DFT results

Task: estimate the ωB97X-D3(BJ) result for the transition state of the gas-phase oxidative addition Rh(EtCp) + H2S → RhH(EtCp)(SH) (triplet path, step 2 of 2).
Answer: S-H distance (bond that the reaction breaks) 1.70 Å, S-H Mayer bond order (bond that the reaction breaks) 0.44, Rh-S distance (bond that the reaction forms) 2.29 Å, Rh-S Mayer bond order (bond that the reaction forms) 0.80, Rh-H distance (bond that the reaction forms) 1.62 Å and Rh-H Mayer bond order (bond that the reaction forms) 0.53